DFT results

crystal & theory & remark & result \\
\hline
MoSeTe/ZrSeS heterobilayer & r2SCAN+rVV10 with HSE06 band edges & unreliable, as it has next to no gap; this method failed a lab check: barrier for holes & hole barrier from the lower sheet into the upper -1.10 eV \\
a-Al$_{0.8}$Mg$_{0.2}$O$_{1.02}$N$_{0.25}$/gallium nitride insulator-semiconductor interface & dielectric-dependent PBE0 & a learned potential made the glass & calculated insulator gap 5.62 eV \\
RbLuSe$_2$ (10$\bar{1}$4)/copper gallium sulfide (110) stack & r2SCAN+rVV10 & - & work of separation 0.487 J/m²; shortest distance across 2.41 Å; interface dipole -0.763 eV \\
Pm-3m RbMnF3(111) on 4H SiC(10-10) & r2SCAN+rVV10 with HSE06 band edges & - & valence offset (film less substrate) -0.749 eV; conduction offset (film less substrate) 1.60 eV \\